| formula | theory | remark | thermodynamic threshold (T = 0 K) [eV] |
|---|---|---|---|
| gas-phase dissociative ionization e⁻ + RuEt(CO) → Ru(CO) + C2H5⁺ + 2 e⁻ | CCSD(T)//ωB97X-D3(BJ) | not checked against measurements | 10.66 |
| dipolar dissociation (DD) channel e⁻ + Fe(PF₃)₂ → [PF₃]⁻ + [Fe(PF₃)]⁺ + e⁻ (gas phase) | r2SCAN-D4//ωB97X-D3(BJ) | not checked against measurements | 8.50 |
| dipolar dissociation (DD) channel e⁻ + LaO(OH) → [OH]⁻ + [LaO]⁺ + e⁻ (gas phase) | CCSD(T)//ωB97X-D3(BJ) | not checked against measurements | 8.11 |
| the gas-phase dissociative electron attachment e⁻ + SnCl3(OtBu) → SnCl2(OtBu) + Cl⁻ | PBE0-D3(BJ)//ωB97X-D3(BJ) | not checked against measurements | 0.01 |